Computed values

compound & space group & system & theory & result \\
\hline
HgZn5Se6 & Pm & - & rSCAN & effective mass of electrons 0.10 m_e \\
monoclinic InGa$_5$P$_6$ & Cm & -1.5% isotropic strain within the (001) plane & DFT (PBE) & maximum first-shell P–neighbour separation r$_{max}$ 2.522 Å; out-of-plane strain ε$_⊥$ for the (001) orientation 1.213 % \\
orthorhombic TiVGe$_4$ & F222 & -2.4% isotropic strain within the (001) plane & DFT (r2SCAN) & mean density of states in a window of roughly ±0.2 eV centred on E$_F$ 0.354 states/eV per atom \\
hexagonal Nd$_3$Fe$_3$Sb$_7$ & P6$_3$/m & - & DFT (PBE) & E$_{form}$ -0.6 eV atom⁻¹ \\